Relaxed structures from a DFT study of interstitial H in amorphous Ga-Sn-Zn oxide (Ga:Sn:Zn = 1:2:4)

They can include metastable forms and reference structures, such as a clean host or a free molecule. Learned potentials proposed many of the starting structures, and made any amorphous part.

A periodic cell (Ga10HO95Sn20Zn40, charge +1), relaxed in r2SCAN:
166
Lattice="12.7109 0 0 0 12.7109 0 0 0 12.7109" pbc="T T T"
Zn 1.73 3.224 0.083
O 9.479 0.424 0.218
O 1.829 11.407 0.205
Ga 3.396 9.268 0.302
Zn 11.392 0.448 0.401
O 12.478 3.618 0.43
O 1.317 6.091 0.401
O 4.299 7.592 0.354
H 7.903 9.871 0.436
O 11.383 11.047 0.523
O 6.956 12.285 0.553
Zn 5.678 1.196 0.724
Ga 2.148 0.349 1.004
Zn 3.14 5.896 0.984
O 9.788 8.476 1.134
O 5.878 3.071 1.228
O 0.259 0.716 1.293
O 11.182 6.072 1.288
O 1.854 8.857 1.304
Sn 0.411 10.207 1.276
O 8.64 4.369 1.381
O 6.566 6.652 1.458
Sn 5.603 11.068 1.531
Zn 8.381 7.24 1.642
O 4.409 12.687 1.617
O 6.814 9.426 1.73
Sn 0.222 5.109 1.768
Ga 10.288 10.071 1.772
Zn 8.482 0.06 1.856
O 2.021 4.022 1.903
O 4.157 9.713 2.169
Sn 5.252 7.914 2.317
Sn 7.339 3.371 2.525
Ga 9.991 5.046 2.576
O 2.28 1.028 2.732
O 7.398 1.385 2.727
O 11.816 9.496 2.698
O 3.862 6.47 2.759
O 9.14 11.134 2.76
O 1.153 11.28 2.831
O 11.6 4.385 3.17
Sn 0.319 0.518 3.294
O 0.799 6.494 3.27
O 9.253 6.574 3.278
O 11.007 0.468 3.424
Ga 2.293 2.919 3.364
Zn 2.572 10.006 3.404
Zn 3.952 0.415 3.516
Zn 12.213 7.848 3.521
Zn 7.565 9.884 3.512
O 6.217 11.479 3.58
O 9.054 3.55 3.791
O 4.042 2.333 3.999
O 0.631 2.42 4.019
Zn 10.008 1.923 4.211
O 6.425 4.125 4.182
O 5.895 8.535 4.171
Zn 6.766 0.47 4.349
Sn 2.551 6.495 4.327
O 2.618 4.465 4.527
Zn 9.91 11.838 4.473
O 3.525 11.496 4.55
O 2.95 8.502 4.651
Zn 12.22 3.652 4.857
Zn 9.447 7.607 4.911
Sn 4.568 4.018 4.951
O 8.675 9.48 5.008
Zn 5.172 10.436 5.003
O 8.609 0.632 5.095
O 0.708 0.047 5.224
Zn 8.127 4.438 5.248
O 11.391 8.017 5.287
Zn 6.057 7.073 5.433
O 4.438 6.003 5.549
O 7.971 6.269 5.641
O 11.01 2.072 5.947
O 0.959 10.013 5.875
O 6.166 1.429 6.14
O 1.432 6.835 6.079
Zn 11.717 9.827 6.074
Sn 2.195 11.701 6.101
O 10.821 11.672 6.181
Zn 12.174 6.573 6.347
O 11.954 4.664 6.434
Sn 2.252 8.614 6.621
O 6.237 10.523 6.648
Sn 12.2 0.638 6.747
Ga 7.891 9.415 6.671
Sn 8.057 1.581 6.77
O 8.701 3.427 6.881
O 4.353 3.613 6.867
O 3.341 0.404 7.075
O 3.378 10.337 7.081
O 6.67 8.021 7.158
O 9.33 8.003 7.227
Zn 10.623 3.453 7.339
Zn 3.762 5.657 7.521
Sn 4.698 1.81 7.628
O 0.625 2.069 7.609
Sn 8.036 6.565 7.633
Zn 5.125 9.065 7.696
O 0.931 12.093 7.735
O 6.49 5.373 7.809
O 3.7 7.67 7.762
Zn 0.54 3.931 7.868
O 8.335 0.19 8.079
O 11.304 10.031 8.116
O 8.422 10.286 8.211
Sn 9.932 11.563 8.245
Zn 6.839 11.534 8.325
O 1.852 5.195 8.411
O 11.719 6.846 8.352
O 11.121 0.448 8.45
Zn 1.957 1.046 8.524
O 1.351 8.779 8.493
Zn 0.411 10.451 8.643
Zn 10.496 8.399 8.728
Zn 3.921 11.542 8.671
O 5.452 0.212 8.788
O 6.366 2.637 8.883
Zn 0.843 6.894 8.922
O 11.453 3.955 9.098
O 3.401 2.252 9.169
O 8.938 5.811 9.22
O 4.335 5.189 9.434
Ga 10.743 5.658 9.424
O 4.594 9.805 9.446
Sn 6.177 4.526 9.492
Zn 3.066 8.425 9.632
O 2.748 12.314 10.049
Ga 6.348 1.197 10.126
Zn 11.769 0.141 10.238
Sn 2.576 4.901 10.342
O 6.824 11.293 10.393
O 10.001 11.565 10.404
O 2.063 6.854 10.488
O 0.093 11.179 10.492
O 10.248 8.495 10.675
O 8.014 1.03 10.781
O 1.131 3.605 10.784
Zn 3.465 1.326 10.862
Ga 5.734 9.89 10.895
O 6.525 8.219 10.963
O 11.559 5.86 11.086
Ga 1.859 11.115 11.103
Zn 8.392 8.374 11.197
Sn 11.844 3.698 11.26
O 2.45 9.359 11.313
Zn 11.239 10.141 11.318
O 11.501 1.613 11.367
O 9.799 3.75 11.389
O 6.572 4.906 11.407
O 5.308 1.779 11.521
Zn 9.469 1.946 11.602
Sn 8.319 11.929 11.606
O 3.481 4.55 12.137
Zn 1.25 7.697 12.11
Zn 8.488 4.865 12.178
Zn 5.165 3.705 12.317
O 8.827 6.736 12.288
Zn 6.033 6.885 12.277
Sn 10.805 7.287 12.443
O 12.316 8.692 12.398
O 8.481 10.083 12.371
O 4.821 10.397 12.424
O 2.644 1.585 12.517

A periodic cell (Ga10HO95Sn20Zn40, charge +1), relaxed in HSE06:
166
Lattice="12.7109 0 0 0 12.7109 0 0 0 12.7109" pbc="T T T"
Zn 1.753 3.285 0.06
O 9.46 0.421 0.185
O 1.737 11.456 0.199
Ga 3.405 9.269 0.339
Zn 11.359 0.446 0.387
O 12.497 3.664 0.409
O 1.329 6.141 0.433
O 4.291 7.598 0.377
H 7.903 9.887 0.434
O 11.371 11.045 0.526
O 6.97 12.268 0.543
Zn 5.7 1.186 0.718
Ga 2.002 0.414 0.956
Zn 3.146 5.914 1.003
O 9.78 8.483 1.105
O 5.918 3.062 1.217
O 0.179 0.781 1.322
O 11.194 6.09 1.296
Sn 0.387 10.225 1.289
O 8.638 4.38 1.396
O 1.88 8.955 1.403
O 6.562 6.675 1.459
Sn 5.626 11.065 1.542
Zn 8.394 7.222 1.64
O 4.481 12.687 1.644
O 6.828 9.435 1.74
Zn 8.49 0.046 1.836
Sn 0.227 5.13 1.765
Ga 10.28 10.061 1.771
O 2.013 4.042 1.902
O 4.199 9.712 2.185
Sn 5.265 7.921 2.334
Sn 7.355 3.365 2.527
Ga 9.998 5.043 2.585
O 2.255 1.038 2.681
O 7.45 1.393 2.733
O 11.805 9.48 2.684
O 3.873 6.49 2.777
O 9.154 11.132 2.764
O 1.089 11.312 2.84
O 11.614 4.392 3.159
Sn 0.308 0.528 3.311
O 0.809 6.493 3.278
O 9.27 6.577 3.276
O 11.011 0.48 3.447
Ga 2.287 2.927 3.351
Zn 2.552 9.994 3.361
Zn 3.906 0.404 3.477
Zn 12.207 7.838 3.52
Zn 7.563 9.89 3.529
O 6.229 11.47 3.602
O 9.055 3.562 3.792
O 4.015 2.334 3.985
O 0.647 2.416 4.03
Zn 9.997 1.928 4.232
O 6.413 4.088 4.175
O 5.9 8.514 4.176
Zn 6.796 0.464 4.337
Sn 2.556 6.501 4.329
O 2.627 4.478 4.512
O 3.495 11.488 4.537
Zn 9.925 11.852 4.475
O 2.937 8.498 4.652
Zn 12.229 3.658 4.853
Sn 4.557 4.002 4.942
Zn 9.442 7.599 4.92
O 8.663 9.459 5.021
Zn 5.16 10.45 5.011
O 8.617 0.634 5.115
O 0.712 0.053 5.232
Zn 8.103 4.413 5.26
O 11.392 8.005 5.288
Zn 6.064 7.058 5.443
O 4.446 5.978 5.55
O 7.981 6.246 5.66
O 11.029 2.069 5.948
O 0.964 10.012 5.89
O 1.446 6.844 6.084
Zn 11.72 9.817 6.077
Sn 2.191 11.695 6.093
O 6.173 1.404 6.153
O 10.83 11.669 6.186
Zn 12.186 6.569 6.35
O 11.956 4.66 6.438
Sn 2.265 8.622 6.614
Sn 12.205 0.636 6.744
Ga 7.887 9.397 6.68
O 6.227 10.493 6.667
Sn 8.048 1.562 6.779
O 4.369 3.578 6.845
O 8.701 3.389 6.879
O 3.347 0.395 7.051
O 3.376 10.341 7.07
O 6.679 7.999 7.173
O 9.322 7.997 7.24
Zn 10.627 3.445 7.338
Zn 3.752 5.656 7.508
Sn 4.7 1.787 7.616
O 0.612 2.064 7.612
Sn 8.046 6.556 7.639
O 3.698 7.673 7.748
Zn 5.133 9.046 7.715
O 0.938 12.097 7.723
O 6.516 5.363 7.838
Zn 0.534 3.927 7.881
O 8.351 0.185 8.078
O 11.302 10.029 8.114
O 8.437 10.292 8.194
Sn 9.941 11.557 8.233
Zn 6.852 11.528 8.327
O 11.126 0.432 8.435
O 1.86 5.192 8.409
O 11.735 6.851 8.358
Zn 1.968 1.046 8.486
O 1.375 8.792 8.488
Zn 0.41 10.456 8.627
Zn 10.498 8.397 8.731
Zn 3.917 11.531 8.668
O 5.453 0.201 8.781
O 6.348 2.629 8.886
Zn 0.871 6.902 8.883
O 11.453 3.96 9.108
O 3.415 2.212 9.151
O 8.971 5.824 9.204
O 4.326 5.165 9.422
Ga 10.765 5.667 9.428
Sn 6.157 4.505 9.489
O 4.588 9.791 9.463
Zn 3.063 8.445 9.64
Ga 6.328 1.194 10.121
O 2.748 12.277 10.06
Zn 11.764 0.137 10.224
Sn 2.577 4.923 10.336
O 6.821 11.282 10.393
O 9.991 11.569 10.392
O 2.071 6.861 10.473
O 0.087 11.168 10.481
O 10.262 8.491 10.688
O 7.992 1.019 10.769
O 1.124 3.654 10.767
Zn 3.458 1.291 10.854
Ga 5.728 9.892 10.911
O 6.528 8.229 10.978
O 11.557 5.863 11.098
Ga 1.841 11.104 11.117
Zn 8.402 8.373 11.229
Sn 11.844 3.705 11.259
Zn 11.236 10.141 11.322
O 11.51 1.618 11.351
O 9.811 3.742 11.396
O 6.567 4.881 11.385
O 2.438 9.356 11.367
O 5.291 1.764 11.519
Zn 9.475 1.931 11.539
Sn 8.312 11.927 11.591
O 3.481 4.561 12.125
Zn 1.242 7.7 12.079
Zn 8.492 4.856 12.178
Zn 5.165 3.696 12.32
O 8.844 6.724 12.29
Zn 6.025 6.909 12.288
Sn 10.812 7.289 12.448
O 12.325 8.691 12.425
O 8.47 10.094 12.364
O 4.822 10.393 12.444
O 2.587 1.601 12.478

A periodic cell (Ga10O95Sn20Zn40), relaxed in r2SCAN:
165
Lattice="12.7109 0 0 0 12.7109 0 0 0 12.7109" pbc="T T T"
Zn 1.74 3.195 0.087
O 1.852 11.384 0.229
O 9.51 0.505 0.259
Ga 3.376 9.274 0.331
Zn 11.435 0.478 0.394
O 12.498 3.596 0.407
O 1.313 6.081 0.409
O 4.296 7.594 0.378
O 11.452 11.11 0.458
O 6.964 12.267 0.547
Zn 5.688 1.172 0.74
Ga 2.195 0.325 1.01
Zn 3.143 5.907 0.976
O 5.835 3.06 1.247
O 9.815 8.346 1.184
O 0.309 0.739 1.29
O 11.166 5.988 1.253
O 1.816 8.848 1.309
Sn 0.359 10.198 1.297
O 8.63 4.307 1.358
O 6.536 6.591 1.522
Ga 10.1 10.114 1.467
Sn 5.638 11.026 1.523
O 4.429 12.652 1.63
Zn 8.354 7.193 1.667
Sn 0.219 5.081 1.765
O 6.755 9.336 1.793
Zn 8.471 0.063 1.85
O 2.017 4.001 1.911
O 4.13 9.713 2.176
Sn 5.234 7.906 2.358
Sn 7.311 3.358 2.525
Ga 9.989 4.987 2.546
O 11.678 9.539 2.612
O 2.311 1.001 2.745
O 7.355 1.371 2.72
O 9.129 11.134 2.723
O 3.824 6.464 2.774
O 1.13 11.255 2.854
O 11.593 4.312 3.143
Sn 0.345 0.498 3.285
O 0.725 6.497 3.275
O 9.238 6.486 3.293
O 11.04 0.461 3.41
Ga 2.301 2.899 3.37
Zn 12.121 7.894 3.415
Zn 2.563 10.001 3.41
Zn 3.982 0.391 3.526
Zn 7.608 9.881 3.478
O 6.228 11.451 3.582
O 9.038 3.513 3.779
O 4.044 2.323 4.016
O 0.648 2.397 4.031
Zn 10.021 1.901 4.188
O 6.414 4.122 4.188
O 5.831 8.513 4.232
Zn 6.784 0.43 4.346
Sn 2.492 6.487 4.32
Zn 9.97 11.784 4.398
O 2.601 4.457 4.533
O 3.542 11.472 4.565
O 2.912 8.484 4.653
Zn 12.222 3.636 4.848
Zn 9.438 7.577 4.888
Sn 4.556 4.014 4.965
O 8.66 9.433 4.995
Zn 5.194 10.388 4.994
O 8.634 0.603 5.065
O 0.749 0.034 5.219
Zn 8.137 4.444 5.223
O 11.381 8.012 5.245
Zn 6.034 7.055 5.477
O 4.417 5.984 5.578
O 7.955 6.262 5.654
O 11.026 2.075 5.924
O 0.965 10.005 5.9
O 6.19 1.395 6.145
O 1.419 6.818 6.095
Zn 11.717 9.804 6.056
Sn 2.219 11.68 6.115
O 10.845 11.665 6.138
Zn 12.153 6.583 6.327
O 11.954 4.667 6.417
Sn 2.252 8.595 6.633
Sn 12.236 0.648 6.716
Sn 8.092 1.561 6.734
Ga 7.89 9.4 6.664
O 6.243 10.514 6.661
O 8.707 3.414 6.853
O 4.367 3.576 6.876
O 3.387 0.363 7.098
O 3.385 10.31 7.105
O 6.674 8.014 7.187
O 9.334 7.985 7.239
Zn 10.625 3.452 7.325
Zn 3.764 5.649 7.536
Sn 4.738 1.778 7.64
O 0.681 2.077 7.559
Sn 8.039 6.552 7.645
Zn 5.127 9.07 7.703
O 0.953 12.096 7.738
Zn 0.552 3.935 7.843
O 6.471 5.381 7.821
O 3.705 7.662 7.779
O 8.362 0.197 8.069
O 11.312 10.014 8.086
O 8.458 10.294 8.172
Sn 9.967 11.575 8.198
O 11.712 6.854 8.341
O 11.154 0.472 8.401
O 1.856 5.196 8.419
Zn 6.884 11.512 8.361
Zn 1.979 1.041 8.516
O 1.356 8.769 8.504
Zn 0.411 10.446 8.638
Zn 3.939 11.525 8.694
O 5.497 0.176 8.829
Zn 10.459 8.414 8.763
O 6.382 2.623 8.894
Zn 0.829 6.891 8.932
O 11.483 3.942 9.074
O 3.433 2.213 9.173
O 8.952 5.69 9.163
O 4.333 5.167 9.444
Ga 10.754 5.643 9.398
Sn 6.18 4.513 9.497
O 4.622 9.787 9.472
Zn 3.063 8.426 9.648
Ga 6.387 1.194 10.146
O 2.765 12.291 10.071
Zn 11.768 0.131 10.21
O 10.052 11.617 10.319
Sn 2.573 4.906 10.356
O 6.923 11.211 10.44
O 2.05 6.851 10.501
O 0.103 11.168 10.479
O 10.221 8.475 10.69
O 8.047 1.008 10.796
O 1.153 3.58 10.772
Zn 3.492 1.295 10.869
Ga 5.745 9.882 10.934
O 11.577 5.84 11.059
O 6.606 8.268 11.101
Ga 1.851 11.104 11.123
Sn 11.863 3.682 11.236
O 11.524 1.61 11.341
O 2.449 9.347 11.327
Zn 11.187 10.148 11.31
O 9.817 3.756 11.367
O 6.571 4.876 11.41
O 5.332 1.767 11.531
Zn 9.48 1.964 11.631
Zn 8.428 8.6 11.569
Sn 8.403 11.918 11.635
O 3.478 4.547 12.148
Zn 1.231 7.703 12.133
Zn 8.486 4.848 12.16
Zn 5.159 3.69 12.32
O 8.796 6.713 12.29
Zn 6.074 6.899 12.337
Sn 10.792 7.24 12.424
O 12.283 8.666 12.401
O 4.803 10.404 12.434
O 2.693 1.576 12.534
O 8.944 10.266 12.53

A periodic cell (Ga10HO95Sn20Zn40, charge -1), relaxed in r2SCAN:
166
Lattice="12.7109 0 0 0 12.7109 0 0 0 12.7109" pbc="T T T"
Zn 1.821 3.235 0.058
O 9.482 0.548 0.223
O 1.786 11.437 0.227
Zn 11.398 0.52 0.37
O 12.55 3.626 0.407
O 4.311 7.595 0.413
Ga 3.393 9.262 0.405
O 1.319 6.177 0.474
O 11.436 11.148 0.504
O 6.994 12.259 0.595
Ga 2.098 0.402 0.951
Zn 3.149 5.952 1.007
Zn 5.84 1.171 1.144
O 5.905 3.064 1.216
O 9.829 8.374 1.217
O 0.26 0.833 1.276
O 11.202 6.032 1.301
Sn 0.341 10.221 1.33
O 8.656 4.353 1.35
O 6.556 6.565 1.54
O 1.874 8.97 1.507
Ga 10.1 10.136 1.517
Sn 5.692 10.991 1.572
Zn 8.369 7.203 1.68
O 4.52 12.629 1.736
Sn 0.245 5.097 1.784
O 6.824 9.306 1.835
Zn 8.545 0.072 1.861
O 2.042 4.021 1.9
O 4.213 9.685 2.234
Sn 5.284 7.875 2.391
Sn 7.365 3.409 2.536
Ga 10.014 5.007 2.558
O 2.301 1.007 2.694
O 7.352 1.385 2.698
O 11.678 9.544 2.654
O 3.845 6.459 2.809
O 9.135 11.153 2.778
O 1.08 11.314 2.871
O 11.618 4.327 3.157
Sn 0.311 0.528 3.28
Ga 2.316 2.904 3.346
O 0.744 6.5 3.311
O 9.235 6.482 3.325
O 10.996 0.518 3.405
Zn 12.117 7.883 3.43
Zn 2.539 9.953 3.365
Zn 7.636 9.846 3.549
Zn 3.916 0.356 3.565
O 6.285 11.404 3.639
O 9.06 3.533 3.776
O 4.05 2.326 3.955
O 0.677 2.407 4.024
O 6.421 4.11 4.193
Zn 9.973 1.912 4.321
O 5.867 8.457 4.27
Zn 6.837 0.4 4.375
Sn 2.51 6.485 4.354
Zn 9.942 11.868 4.443
O 2.609 4.454 4.533
O 3.518 11.41 4.55
O 2.941 8.476 4.686
Zn 12.239 3.631 4.862
Sn 4.557 3.98 4.974
Zn 9.433 7.511 4.959
Zn 5.185 10.34 5.005
O 8.66 9.354 5.059
O 0.704 0.025 5.209
O 8.607 0.701 5.195
Zn 8.151 4.396 5.255
O 11.377 7.987 5.262
Zn 6.065 7.005 5.517
O 4.443 5.944 5.616
O 7.939 6.191 5.732
O 11.13 2.111 5.914
O 0.95 9.97 5.893
O 6.091 1.335 6.006
Zn 11.696 9.79 6.05
O 1.425 6.821 6.124
Sn 2.178 11.655 6.088
O 10.835 11.651 6.141
Zn 12.159 6.574 6.343
O 11.979 4.663 6.444
Sn 12.239 0.64 6.738
Sn 2.264 8.598 6.654
Ga 7.891 9.269 6.727
O 6.226 10.365 6.686
O 8.764 3.379 6.844
O 3.238 0.453 6.92
Sn 7.862 1.627 6.926
O 4.326 3.518 6.869
O 3.363 10.332 7.131
Zn 10.65 3.427 7.348
O 6.667 7.886 7.292
O 9.313 7.873 7.284
Sn 4.692 1.669 7.542
O 0.657 2.046 7.65
Zn 3.808 5.607 7.559
Sn 8.023 6.42 7.749
O 0.913 12.059 7.729
O 3.698 7.639 7.789
Zn 5.141 8.993 7.756
Zn 0.57 3.909 7.863
O 8.325 0.102 8.033
O 6.544 5.165 7.985
O 11.287 9.994 8.079
O 8.472 10.21 8.2
Sn 9.935 11.558 8.173
O 11.11 0.469 8.389
O 1.866 5.178 8.421
O 11.749 6.88 8.355
Zn 6.884 11.43 8.352
Zn 1.979 0.975 8.531
O 6.531 2.35 8.517
O 1.38 8.781 8.538
Zn 0.376 10.426 8.649
O 5.425 0.02 8.675
Zn 3.92 11.419 8.741
Zn 10.423 8.405 8.783
Zn 0.878 6.877 8.883
O 11.511 3.947 9.106
O 3.491 2.05 9.175
O 9.037 5.714 9.269
O 4.337 5.11 9.432
Ga 10.829 5.668 9.426
O 4.602 9.699 9.537
Sn 6.104 4.213 9.608
Zn 3.066 8.404 9.693
O 2.69 12.205 10.04
Ga 6.202 1.096 10.143
Zn 11.733 0.133 10.191
O 10.016 11.642 10.31
Sn 2.601 4.897 10.357
O 6.931 11.158 10.429
O 2.063 6.84 10.492
O 0.05 11.149 10.491
O 10.267 8.498 10.727
O 7.912 1.001 10.8
O 1.175 3.585 10.784
Zn 3.646 1.126 10.881
O 5.626 2.753 10.875
Ga 5.741 9.878 10.985
O 11.629 5.856 11.103
Ga 1.792 11.061 11.143
O 6.641 8.311 11.173
H 5.149 0.367 11.272
O 11.497 1.619 11.318
Sn 11.87 3.679 11.255
O 9.823 3.762 11.407
O 6.591 5.138 11.419
O 2.418 9.317 11.424
Zn 11.132 10.197 11.353
Zn 9.391 1.977 11.538
Zn 8.457 8.616 11.611
Sn 8.367 11.933 11.627
Zn 8.467 4.903 12.103
Zn 1.215 7.696 12.07
O 3.466 4.609 12.193
O 8.861 6.744 12.33
Zn 6.079 6.876 12.314
Zn 5.238 3.928 12.406
O 2.787 1.59 12.493
Sn 10.829 7.268 12.461
O 12.327 8.705 12.473
O 8.975 10.305 12.542
O 4.801 10.401 12.489

A periodic cell (Ga10HO95Sn20Zn40, charge -1), relaxed in HSE06:
166
Lattice="12.7109 0 0 0 12.7109 0 0 0 12.7109" pbc="T T T"
Zn 1.827 3.269 0.046
O 9.471 0.545 0.203
O 1.734 11.467 0.222
Zn 11.383 0.517 0.362
O 12.549 3.654 0.396
O 4.312 7.607 0.422
Ga 3.402 9.269 0.41
O 1.325 6.187 0.485
O 11.439 11.147 0.507
O 7 12.243 0.591
Ga 2.018 0.438 0.927
Zn 3.152 5.969 1.013
Zn 5.873 1.166 1.149
O 5.938 3.062 1.213
O 9.803 8.385 1.18
O 0.214 0.859 1.303
O 11.212 6.052 1.313
Sn 0.333 10.23 1.333
O 8.654 4.364 1.372
O 6.551 6.59 1.544
O 1.876 9.007 1.501
Ga 10.106 10.13 1.511
Sn 5.694 10.994 1.578
Zn 8.382 7.171 1.685
Zn 8.549 0.053 1.842
Sn 0.246 5.107 1.779
O 6.811 9.322 1.843
O 4.562 12.634 1.757
O 2.026 4.022 1.901
O 4.217 9.69 2.235
Sn 5.284 7.89 2.392
Sn 7.378 3.401 2.542
Ga 10.023 5.003 2.569
O 11.677 9.519 2.626
O 2.284 1.008 2.668
O 7.383 1.387 2.698
O 3.847 6.484 2.815
O 9.151 11.148 2.777
O 1.045 11.321 2.875
O 11.632 4.334 3.152
Sn 0.308 0.531 3.294
Ga 2.31 2.907 3.339
O 0.756 6.498 3.306
O 9.263 6.486 3.329
O 11.005 0.525 3.427
Zn 12.103 7.864 3.431
Zn 2.537 9.96 3.36
Zn 3.886 0.351 3.547
Zn 7.638 9.862 3.55
O 6.289 11.405 3.65
O 9.06 3.536 3.78
O 4.032 2.331 3.948
O 0.69 2.397 4.036
O 6.41 4.08 4.185
Zn 9.968 1.913 4.345
Sn 2.511 6.49 4.349
O 5.852 8.447 4.267
Zn 6.857 0.4 4.372
Zn 9.953 11.88 4.446
O 2.62 4.468 4.516
O 3.501 11.408 4.553
O 2.926 8.472 4.688
Zn 12.249 3.631 4.861
Sn 4.548 3.972 4.967
Zn 9.428 7.508 4.973
Zn 5.187 10.341 5.008
O 8.637 9.336 5.064
O 0.71 0.023 5.216
O 8.61 0.7 5.212
Zn 8.129 4.373 5.266
O 11.378 7.977 5.265
Zn 6.066 6.998 5.515
O 4.449 5.923 5.615
O 7.941 6.171 5.745
O 11.147 2.105 5.92
O 0.959 9.97 5.903
O 6.099 1.316 6.016
O 1.438 6.827 6.12
Zn 11.705 9.783 6.057
O 10.842 11.646 6.146
Sn 2.179 11.651 6.092
O 11.981 4.657 6.449
Zn 12.173 6.569 6.351
Sn 2.27 8.6 6.649
Sn 12.249 0.639 6.737
Ga 7.882 9.259 6.732
O 6.219 10.347 6.701
O 8.762 3.346 6.84
O 4.335 3.49 6.847
O 3.251 0.442 6.909
Sn 7.853 1.613 6.935
O 3.358 10.33 7.128
Zn 10.651 3.42 7.347
O 6.668 7.87 7.294
O 9.296 7.868 7.292
Sn 4.699 1.656 7.534
Zn 3.791 5.607 7.554
O 0.653 2.042 7.651
Sn 8.02 6.416 7.749
O 0.919 12.061 7.719
O 3.691 7.641 7.781
Zn 5.144 8.977 7.771
Zn 0.563 3.907 7.882
O 8.34 0.104 8.032
O 6.558 5.161 8.016
O 11.285 9.995 8.081
O 8.486 10.22 8.178
Sn 9.943 11.557 8.162
O 11.118 0.455 8.374
O 1.862 5.183 8.433
O 11.753 6.879 8.364
Zn 6.898 11.43 8.354
Zn 1.993 0.978 8.504
O 6.523 2.349 8.512
O 1.388 8.787 8.526
Zn 0.375 10.43 8.643
O 5.433 0.017 8.67
Zn 3.927 11.415 8.742
Zn 10.419 8.405 8.782
Zn 0.887 6.889 8.876
O 11.509 3.947 9.118
O 3.511 2.024 9.16
O 9.054 5.714 9.241
O 4.32 5.091 9.426
Ga 10.836 5.669 9.431
O 4.609 9.695 9.547
Sn 6.085 4.212 9.614
Zn 3.058 8.424 9.694
O 2.686 12.185 10.041
Ga 6.199 1.105 10.127
Zn 11.724 0.131 10.18
O 10.009 11.65 10.295
Sn 2.596 4.927 10.365
O 6.937 11.15 10.432
O 2.064 6.855 10.496
O 0.045 11.145 10.486
O 10.268 8.488 10.733
O 7.903 0.994 10.79
O 1.169 3.629 10.784
Zn 3.629 1.105 10.875
O 5.63 2.755 10.868
Ga 5.745 9.882 10.996
O 11.614 5.851 11.113
Ga 1.778 11.063 11.15
O 6.649 8.325 11.195
H 5.156 0.367 11.265
O 11.508 1.623 11.311
Sn 11.865 3.684 11.258
O 9.828 3.751 11.411
O 6.586 5.133 11.411
O 2.418 9.331 11.438
Zn 11.119 10.197 11.353
Zn 9.402 1.962 11.502
Zn 8.468 8.617 11.642
Sn 8.364 11.936 11.614
Zn 8.47 4.895 12.104
Zn 1.214 7.708 12.082
O 3.472 4.623 12.187
O 8.873 6.729 12.334
Zn 6.087 6.881 12.317
Zn 5.244 3.919 12.406
O 2.742 1.593 12.469
Sn 10.829 7.266 12.463
O 12.317 8.698 12.479
O 8.991 10.328 12.528
O 4.807 10.405 12.499
